Compound	Space group	System	Method	Remark	Result	observed
NaGa4	I4/mmm	-	AM05	-	density of states within about 0.2 eV of the Fermi energy 0.203 states/eV per atom	-
WP	P-6m2	-	DFT (r2SCAN)	-	density of states within about 0.2 eV of the Fermi energy 0.367 states/eV per atom; average electron speed at the Fermi level 6.974 10⁵ m/s	-
CaAgGaSb2	P3m1, no. 156	+2% biaxial strain in the (0001) plane	DFT (PBEsol)	-	density of states within about 0.2 eV of the Fermi energy 0.292 states/eV per atom; total energy per atom referenced to zero strain 4.757 meV per atom; mean in-plane stress σ∥ (positive = tensile) 1.517 GPa	-
Hf3V2CN4	R3m, no. 160	-	TPSS	doubtful	density of states within about 0.2 eV of the Fermi energy 0.555 states/eV per atom; DOS spin polarization near EF 11.89 %; maximum site-projected spin moment 1.219 Bohr magnetons	-
NbWSe3Te	P3m1	-3% biaxial strain in the (0001) plane	DFT (LDA)	-	density of states within about 0.2 eV of the Fermi energy 0.901 states/eV per atom	-
AgAu7	Fm-3m	-	DFT (LDA)	-	density of states within about 0.2 eV of the Fermi energy 0.324 states/eV per atom	-
FeCoNi2	Pmma, no. 51	+1.6% biaxial strain in the (001) plane, other dimensions held	DFT (PBEsol)	-	density of states within about 0.2 eV of the Fermi energy 0.745 states/eV per atom; DOS spin polarization near EF -55.66 %; maximum site-projected spin moment 2.725 Bohr magnetons; mean in-plane stress σ∥ (positive = tensile) 7.968 GPa	-
Nb2W2Mo	Cm	+1.5% biaxial strain in the (001) plane	DFT (LDA)	-	density of states within about 0.2 eV of the Fermi energy 0.526 states/eV per atom	-
Ti2TaNbN4	R3m, no. 160	+1.6% biaxial strain in the (0001) plane	DFT (LDA)	-	density of states within about 0.2 eV of the Fermi energy 0.439 states/eV per atom	-
CoPd	P-6m2, no. 187	-	WC	-	density of states within about 0.2 eV of the Fermi energy 1.005 states/eV per atom; average electron speed at the Fermi level 3.399 10⁵ m/s; DOS spin polarization near EF -73.07 %; maximum site-projected spin moment 1.919 Bohr magnetons	CoPd (phase not stated): ordered moment 2 μB (for Co, neutron diffraction)
ZrMoSe4	-	atomically thin sheet	DFT (PBE)	doubtful	density of states within about 0.2 eV of the Fermi energy 0.653 states/eV per atom	-
RuIr	P-6m2, no. 187	-1.2% biaxial strain in the (0001) plane	DFT (PBE)	-	density of states within about 0.2 eV of the Fermi energy 0.972 states/eV per atom; average electron speed at the Fermi level 5.165 10⁵ m/s; mean in-plane stress σ∥ (positive = tensile) -8.423 GPa	-
VNiSi	F-43m, no. 216	-	DFT (PBEsol)	-	density of states within about 0.2 eV of the Fermi energy 1.324 states/eV per atom; average electron speed at the Fermi level 1.450 10⁵ m/s; DOS spin polarization near EF 77.56 %; isotropic shear modulus μ (Hill approximation) 79.85 GPa; E_VRH 209.3 GPa; c11 269.2 GPa	-
WNbIrPt	Pmm2, no. 25	on the lattice of WMoIrPt	DFT (PBE)	-	density of states within about 0.2 eV of the Fermi energy 0.680 states/eV per atom; average electron speed at the Fermi level 4.456 10⁵ m/s	-
GeSiCSn	R3m, no. 160	-	DFT (LDA)	-	density of states within about 0.2 eV of the Fermi energy 0.033 states/eV per atom	-
TiCrP	P-62m, no. 189	-	LAK	-	density of states within about 0.2 eV of the Fermi energy 0.477 states/eV per atom	-
Ti3Co3GeSi2	P-6, no. 174	-	DFT (PBE)	-	density of states within about 0.2 eV of the Fermi energy 0.737 states/eV per atom	-
VNbSe4	P-6m2, no. 187	+0.8% biaxial strain in the (0001) plane	vdW-DF-cx	-	density of states within about 0.2 eV of the Fermi energy 0.596 states/eV per atom; DOS spin polarization near EF -11.23 %; maximum site-projected spin moment 0.895 Bohr magnetons	-
Ni3Cu3Sn2	Pmm2, no. 25	-	DFT (PBE)	-	density of states within about 0.2 eV of the Fermi energy 0.541 states/eV per atom	-
Li2CuAlAs2	R3m, no. 160	at 10 GPa	MS2	-	density of states within about 0.2 eV of the Fermi energy 0.066 states/eV per atom	-
PbGe5C2	P3m1, no. 156	-	DFT (LDA)	-	density of states within about 0.2 eV of the Fermi energy 0.340 states/eV per atom	-
PbGe9	Imm2	-	AM05	-	density of states within about 0.2 eV of the Fermi energy 0.081 states/eV per atom	-
TiSi	Cmmm, no. 65	-3% biaxial strain in the (001) plane	SCAN	-	density of states within about 0.2 eV of the Fermi energy 0.482 states/eV per atom	-
β′-AgZn	Pm-3m, no. 221	+1% uniaxial strain along [111]	DFT (LDA)	-	density of states within about 0.2 eV of the Fermi energy 0.238 states/eV per atom; average electron speed at the Fermi level 14.74 10⁵ m/s; total energy per atom referenced to zero strain 0.742 meV per atom; axial stress under uniaxial loading (tensile positive) 1.743 GPa	-